DFT results

## Pd<sub>4</sub>Al (space group P2<sub>1</sub>3)
PBEsol results
density of states within about 0.4 eV of the Fermi level: 0.696 states/eV per atom

## In3AlP3As (space group R3m), Se substituting for As (next to 4 In), 1 in 6
PET-MAD-S 1.6+D3(BJ) (machine-learned potential) results
substitution energy: -0.52 eV

## α-KB3H8, zinc-on-boron substitution (4-fold site), Zn doping level: 8.33%
PBEsol results
calculated widest gap near the Fermi level: 4.092 eV
calculated gap between filled and empty levels: 0.904 eV

## SrGeN<sub>2</sub> (space group P2<sub>1</sub>/c), v<sub>Ge</sub><sup>0</sup> center, supercell of 32 atoms
LDA results
net spin moment of the cell: 4.001 μB
largest spin moment on one atom: 0.599 μB

## FeCr2Se4 (space group C2/m)
r2SCAN results
calculated band gap: 0.00 eV

## NbMoN2 (space group Pmma), neutral N vacancy (next to 2 Mo and 4 Nb), 32-atom cell, from the pure elements
HSE06 results
remark: doubtful: it includes the strain energy of another functional's geometry
formation energy: 2.61 eV

## (110) CaMgAuIn surface (space group C2/m), 8.2 Å thick film
r2SCAN results
density of states within about 0.2 eV of the Fermi level: 0.647 states/eV per atom

## (100) YHfNi surface (space group P4/nmm), 13.3 Å thick film
HSE06 results
calculated band gap: 0.00 eV

## LaAgOSe (space group P4/nmm)
PBEsol results
elastic constant C13: 54.58 GPa
elastic constant C33: 87.32 GPa
elastic constant C44: 36.49 GPa
Poisson's ratio (Hill average): 0.287
longitudinal speed of sound in a polycrystal: 4.169 km/s
transverse speed of sound in a polycrystal: 2.277 km/s

## HfNb2Si2C5 (space group Cm), Fe substituting for Nb (site 2 of 2), 1 in 6
r2SCAN results
density of states within about 0.4 eV of the Fermi level: 0.265 states/eV per atom
spin polarisation near the Fermi level: -14.30 %
net spin moment of the cell: 4.087 μB
largest spin moment on one atom: 3.188 μB

## Al4PAsSb2 (space group I-4), Cd substituting for Al, 1 in 16
r2SCAN results
lattice constant a: 5.876 Å
lattice constant c: 11.83 Å
mean distance from the doped site to its 4 nearest neighbours: 2.694 Å
change in volume per atom: 1.028 %

## InAsS (space group P21/m), Ge substituting for In, 1 in 8
MS-PBEl results
remark: doubtful: it includes the strain energy of another functional's geometry
substitution energy: 1.05 eV